Q: What does HSE06 hybrid DFT give for CmS2 (Fm-3m)?
A: The magnetization M is 2.00 μB/atom.